DFT results

* Si(100)-(2×1), with one I on each dimer atom, etch step (*Si)2(*SiI)SiI + H2O(g) → (*Si)2(*SiI)Si(OH) + HI(g) (H2O replacing I), 1.18 nm² cell: HSE06-D3(BJ)//r²SCAN+rVV10 with a ωB97M-V cluster correction (remark: r2SCAN+rVV10 missed its lab check on barriers; a higher saddle may lie on the way; includes the strain of a crowded layer) activation barrier (from the adsorbed state) 1.06 eV, transition-state energy (relative to the separated reactants) 0.90 eV, reverse barrier (from the adsorbed products) 1.15 eV, overall barrier (largest rise from any state to a later one, desorption included) 1.06 eV
* AlN, B$_{Al}$-Mg$_{Al}$ pair, charge 0, spin 1/2, about Cs symmetry, nucleus: N with 1 B at 1.47 Å, 2 Al at 1.90 to 1.91 Å and 1 Mg at 2.12 Å, 3.26 Å from the atom with the most spin: PBEsol on HSE06 geometries (remark: the sign means little, as η is near 1) quadrupole coupling eQVzz/h of ¹⁴N 0.87 MHz